{"formula": "Nb₂AsP", "sg": "Pmm2, No. 25", "case": "(100) facet, 15.2 Å thin film", "xc": "PBEsol", "average nearest-neighbor distance ⟨dNN⟩ [angstrom]": 2.519, "extent of the slab's atomic coordinates along the surface normal [angstrom]": 13.74, "minimum distance between any two atoms [angstrom]": 2.372}
{"formula": "PbSnSTe", "sg": "R3m, No. 160", "case": "(112̄0) facet, 8.8 Å thin film", "xc": "PBE", "average nearest-neighbor distance ⟨dNN⟩ [angstrom]": 2.768, "extent of the slab's atomic coordinates along the surface normal [angstrom]": 6.894, "minimum distance between any two atoms [angstrom]": 2.632}
{"formula": "RuCuAg", "sg": "I4mm, No. 107", "case": "(100) facet, 3.9 Å thin film", "xc": "PBEsol", "average nearest-neighbor distance ⟨dNN⟩ [angstrom]": 2.476, "extent of the slab's atomic coordinates along the surface normal [angstrom]": 2.815, "minimum distance between any two atoms [angstrom]": 2.204}
{"formula": "ZnAg₃", "sg": "P6₃/mmc, No. 194", "case": "(0001) facet, 6.9 Å thin film", "xc": "r2SCAN", "average nearest-neighbor distance ⟨dNN⟩ [angstrom]": 2.838, "extent of the slab's atomic coordinates along the surface normal [angstrom]": 4.773, "minimum distance between any two atoms [angstrom]": 2.831}
{"formula": "MgZnO₂", "sg": "P4/mmm, No. 123", "case": "(110) facet, 6.3 Å thin film", "xc": "LDA", "average nearest-neighbor distance ⟨dNN⟩ [angstrom]": 2.084, "extent of the slab's atomic coordinates along the surface normal [angstrom]": 4.286, "minimum distance between any two atoms [angstrom]": 2.067}
{"formula": "Ta₂Nb₂Mo₂C₃", "sg": "C2/m, No. 12", "case": "(001) facet, 14.0 Å thin film", "xc": "PBEsol", "average nearest-neighbor distance ⟨dNN⟩ [angstrom]": 2.132, "extent of the slab's atomic coordinates along the surface normal [angstrom]": 11.84, "minimum distance between any two atoms [angstrom]": 2.116}
{"formula": "CoNiB", "sg": "Fmmm, No. 69", "case": "(110) facet, 3.6 Å thin film", "xc": "PBEsol", "average nearest-neighbor distance ⟨dNN⟩ [angstrom]": 1.937, "extent of the slab's atomic coordinates along the surface normal [angstrom]": 2.511, "minimum distance between any two atoms [angstrom]": 1.852}
{"formula": "antifluorite K₂S", "case": "(111) facet, 8.6 Å thin film", "xc": "r2SCAN", "average nearest-neighbor distance ⟨dNN⟩ [angstrom]": 3.203, "extent of the slab's atomic coordinates along the surface normal [angstrom]": 6.388, "minimum distance between any two atoms [angstrom]": 3.198}
{"formula": "ScGe2SbS5", "sg": "P3m1", "case": "sheet, 2 layers", "xc": "rev-vdW-DF2", "average nearest-neighbor distance ⟨dNN⟩ [angstrom]": 2.639, "thickness t measured between outermost atomic centres [angstrom]": 27.83, "average interlayer spacing [angstrom]": 15.36}
{"formula": "CoNiSi₄", "sg": "P4/nmm, No. 129", "case": "(100) facet, 5.7 Å thin film", "xc": "PBE", "average nearest-neighbor distance ⟨dNN⟩ [angstrom]": 2.308, "extent of the slab's atomic coordinates along the surface normal [angstrom]": 3.895, "minimum distance between any two atoms [angstrom]": 2.279}
{"formula": "In₂Ga", "sg": "Fmmm, No. 69", "case": "(010) facet, 7.2 Å thin film", "xc": "PBEsol", "average nearest-neighbor distance ⟨dNN⟩ [angstrom]": 3.010, "extent of the slab's atomic coordinates along the surface normal [angstrom]": 4.998, "minimum distance between any two atoms [angstrom]": 2.978}
{"formula": "InGaMgO₄", "sg": "R3m, No. 160", "case": "(112̄0) facet, 6.7 Å thin film", "xc": "PBEsol", "average nearest-neighbor distance ⟨dNN⟩ [angstrom]": 1.949, "extent of the slab's atomic coordinates along the surface normal [angstrom]": 5.277, "minimum distance between any two atoms [angstrom]": 1.848}